Crystal & Space group & System & Method & Remark & Result \\
\hline
Si$_{4}$GeC$_{3}$ & Cm, #8 & - & DFT (r2SCAN) & - & mean nearest-neighbour (NN) distance of germanium for a coordination number of 4 2.155 Å; mean nearest-neighbour (NN) distance of carbon for a coordination number of 4 1.892 Å \\
NaGeAs & P6$_{3}$mc, #186 & lattice fixed to that of NaGeP & DFT (r2SCAN) & - & ⟨d$_{NN}$⟩ 2.632 Å; mean distance between the arsenic site and the 3 closest atoms 2.450 Å \\
SnSSe & Cc & - & DFT (r2SCAN) & - & calculated density 4.128 g/cm³; ⟨d$_{NN}$⟩ 2.458 Å; cell length c 6.544 Å; conventional unit-cell parameter β 128.9 degrees; mean distance between the tin site and the 4 closest atoms 2.480 Å \\
TaAl$_{2}$ & Cmcm, #63 & - & HSEsol & - & D(E) averaged from about 0.2 eV below to about 0.2 eV above E$_{F}$ 0.246 states/eV per atom \\
NaHCl$_{2}$ & Pnnm, #58 & - & DFT-PBEsol & - & cell volume per atom 20.8 Å3/atom \\
YHfZr2N & P4/mmm & on the lattice of ScHfZr2N & DFT-PBEsol & - & D(E) averaged from about 0.2 eV below to about 0.2 eV above E$_{F}$ 0.917 states/eV per atom; Drude plasma energy ħω_p averaged over directions 4.462 eV; basal-plane Drude plasma energy ħω_p 4.588 eV; ω$_{p}$ ∥ c 4.196 eV; bulk resistivity × MFP, directional mean 9.920 10⁻¹⁶ Ω m²; product of resistivity and electron mean free path in the ab plane 9.416 10⁻¹⁶ Ω m² \\
Be$_{2}$ZnCdSe$_{4}$ & Pc, #7 & - & hybrid DFT (HSE06) & - & heat of formation -0.85 eV atom⁻¹ \\
VCu$_{3}$ & Fm$\bar{3}$m, #225 & - & DFT (r2SCAN) & - & D(E) averaged from about 0.2 eV below to about 0.2 eV above E$_{F}$ 0.538 states/eV per atom; average Fermi velocity 2.918 10⁵ m/s; Drude plasma energy ħω_p averaged over directions 3.344 eV; bulk resistivity × MFP, directional mean 14.45 10⁻¹⁶ Ω m² \\
NaBO$_{2}$ & Cc, #9 & - & DFT (r2SCAN) & without LO-TO splitting & highest Γ-point phonon frequency 1466 cm-1 \\
Sr$_{2}$CdI$_{6}$ & C2/m, #12 & - & DFT (r2SCAN) & doubtful: it includes the strain energy of another functional's geometry & heat of formation -1.68 eV atom⁻¹ \\
Li$_{3}$NbO$_{4}$ & I4/mmm, #139 & -1.5% isotropic strain within the (110) plane & hybrid DFT (HSE06) & - & calculated minimum direct band gap 2.729 eV; ΔE vs. the undeformed cell 3.083 meV atom⁻¹; average in-plane stress (tensile positive) -3.781 GPa \\
Ba$_{4}$BiCl$_{5}$ & Immm, #71 & - & r2SCAN+D3(BJ)-ATM & without LO-TO splitting & highest Γ-point phonon frequency 182 cm-1 \\
BaMgIn$_{3}$ & I$\bar{4}$m2, #119 & - & HISS & - & D(E) averaged from about 0.2 eV below to about 0.2 eV above E$_{F}$ 0.261 states/eV per atom \\
Ba$_{2}$LaNbO$_{6}$ & I4/m, #87 & uniaxial strain ∥ [100]: -1.6% & HSE06+BSE & doubtful & binding energy E$_{bind}$ of the lowest momentum-direct exciton 0.609 eV; E$_{X}$ (lowest bright state) 4.272 eV; n at 589 nm including e–h interaction 2.234 \\
RbClF2 & C2/m & - & DFT (r2SCAN) & without LO-TO splitting & highest Γ-point phonon frequency 458 cm-1 \\
LuTaSe$_{4}$ & C2/c, #15 & - & DFT (r2SCAN) & - & mean nearest-neighbour (NN) distance of tantalum for a coordination number of 6 2.589 Å \\